La2ScRhZn2 (I4/mmm) by HSE06 hybrid DFT (remark: doubtful: the cell and its end members may not have kept one structure) => ΔE_mix vs. P4/mmm Sc3RhZn2 and P4/mmm La3RhZn2 78.79 meV atom⁻¹